First-principles data

Formula; Space group; System; Functional; Result
SiC; Cmmm; (001)-plane biaxial strain: +1.6%; HSE06+D3(BJ); "ΔE vs. the undeformed cell 6.586 meV atom⁻¹; average in-plane stress (tensile positive) 4.637 GPa"
RuIn3; P42/mnm; ε_[110] = +0.8%, uniaxial; MACE-MPA-0 (machine-learned potential); "ΔE vs. the undeformed cell 0.550 meV atom⁻¹; uniaxial tensile stress (negative in compression) 0.966 GPa"
wurtzite ZnS; P63mc; shear strain of +0.75% between the [0001] and [1-100] directions; r2SCAN; "ΔE vs. the undeformed cell 0.101 meV atom⁻¹; shear stress 0.222 GPa"
coesite (SiO2); C2/c; (010)-plane biaxial strain: +0.5%; Vashishta (force field); "ΔE vs. the undeformed cell 0.174 meV atom⁻¹; average in-plane stress (tensile positive) 0.494 GPa"
AuPt2Zn; I-4m2; (001)-plane biaxial strain: -2%; MACE-MPA-0 (machine-learned potential); "ΔE vs. the undeformed cell 5.552 meV atom⁻¹; average in-plane stress (tensile positive) -2.995 GPa"
KTaO3; Pm-3m; +1.2% uniaxial strain along [001]; vdW-DF-C09; "ΔE vs. the undeformed cell 2.363 meV atom⁻¹; uniaxial tensile stress (negative in compression) 4.905 GPa"
PbSnSeTe; Amm2; (010)-plane biaxial strain: +1%; r2SCAN+rVV10; "ΔE vs. the undeformed cell 1.004 meV atom⁻¹; average in-plane stress (tensile positive) 0.560 GPa"
InAlP2; P-4m2; (100)-plane biaxial strain: +1.5%; r2SCAN; "ΔE vs. the undeformed cell 5.084 meV atom⁻¹; average in-plane stress (tensile positive) 2.331 GPa"